compound	space group	system	functional	remark	result
hafnon (HfSiO$_{4}$)	-	N$_\text{O}$–P$_\text{Si}$ center, charge -1, spin 1/2, about C1 symmetry, nucleus: Si with 4 O at 1.61 to 1.63 Å, 3.65 Å from the atom with the most spin	DD-PBE0 on HSE06 geometries	this charge is never the stable one; the isotropic part lacks core polarization	²⁹Si isotropic hf coupling (A$_{xx}$ + A$_{yy}$ + A$_{zz}$)/3 -0.63 MHz; axial component b of the ²⁹Si hyperfine tensor (A∥ = a + 2b) -0.94 MHz
Cu	Fm$\bar{3}$m, cubic	Ru randomly substituted for Cu, defect-to-lattice-site ratio 5.8:100	r²SCAN on PBEsol geometries	-	approximate Cu share of the projected DOS at the Fermi level 70 %; approximate Ru share of the projected DOS at the Fermi level 30 %
rutile TiO$_{2}$	P4$_{2}$/mnm, tetragonal	Ni$_\text{Ti}$ defect, charge -2, spin 1, about D2h symmetry, nucleus: Ti with 6 O at 1.87 to 2.00 Å, 3.54 Å from the atom with the most spin, mean of 4 alike	DD-PBE0 on HSE06 geometries	hardly checked against measurements for such a metal	isotropic hyperfine parameter a for ⁴⁷Ti 0.34 MHz; dipolar hyperfine constant T for ⁴⁷Ti (A∥ = a$_{iso}$ + 2T) 0.17 MHz
gaseous MoO2(Me-amd)2	-	name: bis(N,N'-dimethylacetamidinato)dioxomolybdenum	G0W0@ωB97X-D3(BJ)//ωB97X-D3(BJ)	not checked against measurements	binding energy of the occupied level numbered 25 from the HOMO, degenerate sets counted once 23.9 eV; binding energy of the occupied level numbered 26 from the HOMO, degenerate sets counted once 26.5 eV; binding energy of the occupied level numbered 27 from the HOMO, degenerate sets counted once 26.6 eV; binding energy of the occupied level numbered 28 from the HOMO, degenerate sets counted once 26.6 eV; binding energy of the occupied level numbered 29 from the HOMO, degenerate sets counted once 29.2 eV
InN	P6$_{3}$mc, hexagonal	scandium on the indium site at the (10$\bar{1}$0) inversion domain boundary (IDB*), net charge 0 e	r2SCAN meta-GGA	not checked against measurements	E$_{seg}$ at the site nearest the fault plane, negative for binding -0.047 eV; segregation energy at the lowest-energy site near the fault (negative = bound) -0.056 eV
the reaction Ir(MeCp)(cod)* → Ir(cyclo[C(CH2)CHCHCHCH])(cod)* + H* on Ir(111) precovered with 5.6 CO per nm²	-	1.61 nm² cell, cod: 1,5-cyclooctadiene	harmonic transition-state theory on optB88-vdW//rev-vdW-DF2	the same calculation in rev-vdW-DF2 missed its lab check on clean surfaces' barriers; any barrier to entering the layer is left out; may be too fast, as any rise to the separated fragments isn't counted	log₁₀ of the reaction probability per gas-surface collision at 300 °C, without blocking by the layer -1.1
diffusion of the F interstitial or interstitialcy along the Σ5 (310)[001] symmetric tilt grain boundary in rock-salt TiN	-	-	RPBE	not checked against measurements	energy barrier to migration along [001] 1.98 eV
InGaZnO$_{4}$ (amorphous, low density, 5.24 g/cm³)	-	Ga atom (bonded to 4 O; 2.83 Å from the defect) at an O vacancy (charge +2; the missing O was bonded to 1 In, 1 Ga and 1 Zn; nearest metals Ga at 2.4 Å, In at 2.5 Å, Zn at 2.6 Å, Ga at 2.8 Å and Zn at 3.3 Å)	LAK on r²SCAN geometries	such values missed their lab check; a learned potential made the glass	quadrupole interaction constant C_Q of the ⁷¹Ga nucleus -13.1 MHz
SiO$_{2}$(101) (α-cristobalite, 4.9 single silanols/nm²)	-	band of the Si-O stretch of OH bonded to Si (mixed with the bend of OH bonded to Si; motion of the slab's own bonds; the lower in wavenumber of 2 such; one mode per cell) at the reacting site before the step Zr-O-H* + HfCl4 → Zr-O-HfCl3* + HCl (earlier: ZrCl4 binds at O-H and loses Cl as HCl, then H2O replaces the grafted group's Cl with OH, releasing HCl (three times)), cell covering 1.6 square nanometres	rev-vdW-DF2	such values missed their lab check in r2SCAN+rVV10	ν̃_harm 868 cm⁻¹
rutile SnO2	P42/mnm	In on Sn's site, charge +1, spin 1, about C2v symmetry, nucleus: Sn with 6 O at 2.05 to 2.08 Å, 4.79 Å from the atom with the most spin, mean of 4 alike	HSE06 hybrid DFT	the isotropic part lacks core polarization	smallest-magnitude ¹¹⁹Sn A-tensor principal component 7.67 MHz; ¹¹⁹Sn HFC tensor principal value (second largest in magnitude) 9.00 MHz; largest-magnitude principal value of the ¹¹⁹Sn hyperfine tensor 9.11 MHz
Al$_{2}$Au	Fm$\bar{3}$m, cubic	Cr$_\text{Au}$ defect, rich limits from the elemental reference phases or the onset of spontaneous vacancy formation, neglecting secondary compound phases	RPBE on r²SCAN geometries	not checked against measurements	Cr impurity formation energy in the Au-rich limit, referenced to bulk Cr 2.71 eV; Cr impurity formation energy in the Al-rich limit, referenced to bulk Cr 1.45 eV
initially bare β-Si3N4(10-10), after adsorbing 13.6 H per nm²	-	reaction H(g) → H(surface), 1.32 nm² cell	r²SCAN+rVV10	not checked against measurements; a rebuilt layer, which a real surface needn't reach	ΔE$_{r}$ averaged over coverage from 0 to this value -3.28 eV
GaN(0001) with a 3:1 OH:H$_{2}$O termination of the top-layer Ga atoms	-	reaction O-H* + Ti(NMe2)4 → O-Ti(NMe2)3* + HNMe2 (first ligand exchange), cell cross-section 1.05 nm² parallel to the surface	ωB97M-V//r²SCAN+rVV10	not checked against measurements; includes a rearrangement after desorption; other bonds change too; the polar slab has an unscreened field	E$_{des}$ (product) -1.26 eV
glassy GeO$_{2}$	-	reaction Ge-O + CH3OH → Ge-OCH3 + H-O of one molecule with one Ge-O bond, lowest value found among bonds of this type	PBE0-D3(BJ) on r²SCAN+rVV10 geometries	barely checked against measurements; a learned potential made the glass; probably about 0.2 eV too low, to judge by coupled cluster on molecules; the attacked bond doesn't fully break	barrier height ΔE‡ relative to the infinitely separated molecule and glass -0.07 eV
glassy GeSe	-	reaction Ge-Ge + H2O → Ge-OH + H-Ge of one molecule with one Ge-Ge bond, mean value for 3 representative bonds	r²SCAN on r²SCAN+rVV10 geometries	barely checked against measurements; a learned potential made the glass; probably about 0.2 eV too low, to judge by coupled cluster on molecules; many such bonds gave no path; at some sites the attacked bond doesn't fully break; at some sites it includes a lasting rearrangement of the glass	barrier height ΔE‡ relative to the infinitely separated molecule and glass 1.89 eV
Ta	Im-3m	in tension along [111], other stresses relaxed	r2SCAN meta-GGA	the structure may change to another form before the highest stress; past the first instability in r2SCAN	lateral strain normal to both the tensile axis and [1$\bar{1}$0] at 20% elongation -5.7 %